## anatase-type ZrO2
GW (G₀W₀@PBEsol) results
calculated bandgap: 5.66 eV
observed: ZrO2 (phase not stated): band gap = 5.8 eV (indirect)

## B2 RhAl
DFT-PBEsol results
V/N: 13.1 Å³/atom

## In2GeSiO7 (space group Cm)
SevenNet-0 (machine-learned potential) results
lowest zone-center optical phonon frequency (negative if imaginary): 94.00 cm⁻¹

## HfSnSSe3, 2D slab, -1.5% equibiaxial in-plane strain
DFT-PBE results
E_vac − EF: 5.77 eV

## orthorhombic CsRbGeBrI5 (space group Imm2)
PET-OMAD-S (machine-learned potential) results
K0: 13 GPa

## Nb2Mo2Se5S (space group Pm), +0.8% biaxial strain in the (001) plane
GFN1-xTB (tight binding) results
N(E) within ~0.2 eV of EF: 0.496 states/eV per atom
strain-induced change in total energy: 0.986 meV per atom
average in-plane normal stress (+ tensile, − compressive): 0.898 GPa

## orthorhombic ScNbO4 (space group Cmc21)
SevenNet-0 (machine-learned potential) results
V/N: 13.3 Å³/atom

## monoclinic CaBeO4 (space group P21/c)
DFT-PBEsol results
CBM effective mass: 1.45 m_0

## rhombohedral ordered ScIn0.5Ga0.5O3 (space group R3), under biaxial strain of -0.75% in the (0001) plane
DFT-PBEsol results
CBM effective mass: 0.47 m_0

## trigonal Mg6S4SeTe (space group P3m1)
DFT-PBE results
directionally averaged hole effective mass (harmonic mean): 0.476 m_0

## monoclinic SnGeSiN4 (space group P21/m), (001) in-plane biaxial strain of -3%, no out-of-plane cell relaxation
revPBE+D3(BJ) results
calculated minimum direct energy gap: 2.479 eV

## tetragonal RuNi (space group P4/mmm)
DFT-PBE results
N(E) within ~0.2 eV of EF: 1.427 states/eV per atom
average Fermi velocity: 3.553 10⁵ m/s

## rhombohedral ordered In0.2Ga0.8As0.2Sb0.8 (space group R3m), (0001) in-plane biaxial strain of +2%, no out-of-plane cell relaxation
DFT-PBEsol results
N(E) within ~0.2 eV of EF: 0.057 states/eV per atom
strain-induced change in total energy: 7.973 meV per atom
average in-plane normal stress (+ tensile, − compressive): 2.236 GPa

## orthorhombic Ti2N2O (space group Cmc21)
DFT-PBE results
remark: doubtful: it includes the strain energy of another functional's geometry
enthalpy of formation: -1.84 eV atom⁻¹

## Bi2Te3, 2D slab
hybrid DFT (HSE06) results
calculated minimum direct energy gap: 1.825 eV

## tetragonal ordered Ni3Ge0.5Si0.5 (space group P4/mmm), -2% strain applied along the [001] axis
PET-OMat-S (machine-learned potential) results
V/N: 11.0 Å³/atom